Q: What does r²SCAN+rVV10 give for single-layer GeSe with the SnS-type structure (at +4% biaxial strain, uniform polarization reversal at fixed lattice, at the transition state) (remark: not checked against measurements)?
A: The smallest Ge-Se separation for Ge atoms having 5 neighbors is 2.46 Å and the d_max(Ge–Se) for 5-coordinated Ge is 3.60 Å.